First-principles data

Q: What does ωB97M-V//ωB97X-D3(BJ) give for the gas-phase protolysis MoI4 + (CH3)2NNH2 → Mo(CH3N(CH3)NH)I3 + HI?
A: The Eckart tunneling factor at the highest transition state (100 °C) is 1, the Eckart tunneling factor at the highest transition state (200 °C) is 1, the Eckart tunneling factor at the highest transition state (300 °C) is 1 and the Eckart tunneling factor at the highest transition state (400 °C) is 1.

Task: estimate the RPBE//r2SCAN+rVV10 result for the reaction AlCl3(g) → AlCl2* + Cl* (dissociative adsorption; AlCl2 goes to the N atom and Cl to the In atom) at two top atoms that face each other across a trough (bare In and bare N) on bare InN(10-10) surface (1.61 nm² cell) (remark: r2SCAN+rVV10 missed its lab check on barriers).
Answer: activation barrier (from the adsorbed state) 0.45 eV, transition-state energy (relative to the separated reactants) -1.94 eV and reverse barrier 0.61 eV

Q: What does LAK with a full core hole on r2SCAN geometries give for an O atom (neighbours Zn at 2.02 Å (which has 4 O), Zn at 2.06 Å (4 O), Zn at 2.09 Å (4 O), In at 2.12 Å (5 O); 2.34 Å from the defect) at an O vacancy (charge +2; the missing O was bonded to 3 In and 2 Zn; nearest metals Zn at 2.2 Å, In at 2.4 Å, In at 2.4 Å, Zn at 2.4 Å and In at 2.6 Å) in amorphous In-Zn-O with In:Zn = 1:2 (remark: such values missed their lab check; a learned potential made the glass)?
A: The shift of the onset of the O K-edge absorption (relative to the same atom without the defect) is 0.34 eV and the shift of the centroid of the O K-edge absorption (relative to the same atom without the defect) is -0.25 eV.

Q: What does rev-vdW-DF2 give for TiCpCl3 adsorbed on Si-terminated C54-TiSi2(111) precovered with 3.3 (Cp) per nm² (1.82 nm² cell) (remark: this method missed its lab check on clean surfaces)?
A: The adsorption energy (negative if bound) is -0.65 eV.